DFT results

r2SCAN on PBEsol geometries predicts that random substitution of aluminum by magnesium in AlNi [Pm-3m] (concentration 12% on the aluminum sublattice, 6.1 per 100 sites overall) has an electronic density of states at the Fermi energy, N(E_F) of 0.44 states/(eV atom).
HSE06 predicts that a Sn_Se center in ordered Mg₀.₅Zn₀.₅Se [P-4m2] (chemically ordered alloy) has a spectral width of the emission at T = 300 K (e⁻ capture, initial q = +1) of 0.43 eV.
DD-PBE0 on r2SCAN geometries predicts that an excess Mo atom in BPSG with B:P:Si = 3:2:14 (q = 0, average of the lowest-energy sites of the cells) (remark: not checked against measurements; the glass is a bond-switching model; an electronic state is unsure) has an insertion energy relative to an isolated Mo atom of -0.79 eV.
HSE06 (partly with r2SCAN force constants) + T-matrix and Boltzmann transport predicts that a Be_Ga center in β-Ga₂O₃ [C2/m] (tetrahedrally coordinated Ga site, charge state +1, free-carrier scattering neglected, defect concentration 1 × 10²⁰ cm⁻³) (remark: the same calculation in r2SCAN missed its lab check on dopants that give free carriers; the defect's scattering is probably a little low; the longest shear waves are probably too slow) has a mean phonon relaxation rate due to defect scattering at 1 THz of 1.1 ns⁻¹.